Calculated properties

Within r²SCAN+D3(BJ), WMo3S6Se2 (Imm2) is found to have a computed smallest direct gap of 1.186 eV.
Within hybrid DFT (HSE06), TiSTe (I212121) is found to have a computed smallest direct gap of 1.445 eV.
Si4Ge3Sn (Pmm2, #25) (biaxial ε∥ = +1.5%, (010) plane) was studied in B3LYP, where its computed smallest direct gap equals 1.724 eV.
TlSnSbBr6 (P312) (-2.4% biaxial strain in the (0001) plane) was studied in hybrid DFT (HSE06), where its computed smallest direct gap equals 2.678 eV, its energy relative to the unstrained cell equals 3.315 meV/atom and its mean in-plane stress, positive in tension equals -0.535 GPa.
InGaAl3Sb5 (Cm, #8) (biaxial ε∥ = +1.6%, (001) plane) was studied in r²SCAN+rVV10, where its computed smallest direct gap equals 0.908 eV.
Within r²SCANh, CuGaCl4 (I-4) is found to have a computed smallest direct gap of 3.438 eV.
Within LC-ωPBE, YLuTi2O7 (C2, #5) is found to have a computed smallest direct gap of 11.14 eV.
Within PBEsol+D3(BJ), carbon bisulfide (Pa-3, #205) (external pressure of 1.5 GPa) is found to have a computed smallest direct gap of 2.939 eV.
Ba2SrTi3O9 (Pm, #6) was studied in hybrid DFT (HSE06), where its computed smallest direct gap equals 3.749 eV.
Within r²SCAN+rVV10, C14H14PtO16 (P-1, #2) is found to have a computed smallest direct gap of 1.935 eV.
Sc2In2P3F3 (C2, #5) was studied in LAK, where its computed smallest direct gap equals 1.075 eV.
Within hybrid DFT (HSE06), Cs2PdHgBr6 (I4/mmm, #139) (uniaxially strained by -3% along [100], zero transverse strain) is found to have a computed smallest direct gap of 2.556 eV, an energy relative to the unstrained cell of 2.436 meV/atom and a uniaxial stress, positive in tension of -0.690 GPa.
Within r²SCAN+D3(BJ), C4H6N4O3Se2 (P-1, #2) is found to have a computed smallest direct gap of 3.409 eV.
Within DFT (LDA), In3GaP2As2 (Cmm2) (remark: doubtful: the gap is so narrow that the bands may be crossed or inverted) is found to have a computed smallest direct gap of 0.018 eV.
Within HSE06+D3, C10H6Cl2N4 (P-1, #2) is found to have a computed smallest direct gap of 2.599 eV.
Ag2SbScSe4 (Ama2) was studied in hybrid DFT (HSE06), where its computed smallest direct gap equals 1.132 eV.
Ga5P2AsSb2 (I-4m2, #119) (biaxial ε∥ = -2%, (001) plane) was studied in MS-PBEl, where its computed smallest direct gap equals 0.522 eV.
C6I6 (P21/c) (-2.25% biaxial strain in the (001) plane) was studied in HSE06+D3, where its computed smallest direct gap equals 2.175 eV and its hole mass (harmonic mean over directions) equals 1.424 m_e.
When Al2SiO5 (andalusite, Pnnm) at ambient pressure is measured, the band gap is 9.2 eV (300 K, normal-incidence specular reflectance). andalusite (Al2SiO5) (external pressure of 16 GPa) was studied in GW (G0W0 from HSE06), where its computed smallest direct gap equals 8.556 eV and its median energy of the optical transitions equals 17.50 eV.
Within hybrid DFT (HSE06), Cs2MgGe (Cmcm, #63) is found to have a computed smallest direct gap of 0.474 eV.
Within hybrid DFT (HSE06), CuHg2AlSe4 (Cm, #8) (-1% strain applied along the [001] axis) is found to have a computed smallest direct gap of 0.649 eV.
Zr3PtS6Se2 (P3m1, #156) ((0001)-plane biaxial strain: -4.5%, cell clamped out of plane) was studied in r²SCAN+rVV10 (remark: doubtful: the gap is so narrow that the bands may be crossed or inverted), where its computed smallest direct gap equals 1.241 eV.
Within WC, Sn4S6SeTe (R3m, #160) (+5.4% shear, axes [11-20] and [0001]) is found to have a computed smallest direct gap of 0.173 eV.
Within DFT (r2SCAN), half-Heusler VCoGe is found to have a computed smallest direct gap of 1.604 eV.